Simulation summary

formula	system	theory	remark	ΔE_B(In 1s, initial state) with respect to the pristine-film In average [eV]	initial-state contribution to the In 1s binding energy shift, referenced to the same atom with no defect present [eV]
amorphous In-Ga oxide (In:Ga = 1:1)	In atom (neighbours O at 2.05, 2.14, 2.20 and 2.42 Å; H at 1.74 Å; nearest metal Ga at 3.24 Å; 1.74 Å from the defect) at an O vacancy with one H 2.1 Å away (charge -1; as H on metal; the missing O was bonded to 2 In and 1 Ga; the metals nearest to the vacant site are Ga at 1.6 Å, In at 2.0 Å, In at 2.2 Å, In at 3.7 Å and Ga at 3.7 Å)	r2SCAN	not checked against measurements; a learned potential made the glass; it may ionize in a larger cell; metals trap two of the electrons, and in HSE06 such forms are almost never as stable as charge +1; without the cell's charged background, about 0.2 eV higher per unit of positive charge; with the core hole its sign may differ	0.04	-0.25
amorphous 5:1:3 indium-gallium-zinc oxide	In atom (bonded to 5 O; 2.94 Å from the defect) at interstitial H (charge +1; as a hydroxyl; nearest metals In at 2.5 Å, Ga at 2.5 Å, Zn at 2.9 Å, In at 2.9 Å and In at 3.1 Å)	r2SCAN	not checked against measurements; a learned potential made the glass; includes a lasting rearrangement of the glass; without the cell's charged background, about 0.2 eV higher per unit of positive charge; with the core hole its sign may differ	0.23	-0.10